We ran PBEsol ΔSCF on r2SCAN+rVV10 geometries on a surface Cu atom (bonded to 9 Cu, and to N of the adsorbate; 0.2 Å above the adsorbate-free surface's top heavy atom) beside intact adsorbed (3-dimethylaminopropyl)dimethylindium on bare Cu(111) slab (at a coverage of 1.14/nm²) (remark: its lab check passed, but had no case like this; partly dissociated, with a bond stretched by over 18%; at best metastable, as a reacted form is lower) and found that its core-level Cu 2p3/2 binding energy (from the Fermi level, calibrated to one measured line) is 932.41 eV and its core-level Cu 2p3/2 binding-energy shift (relative to the substrate's own line) is -0.40 eV.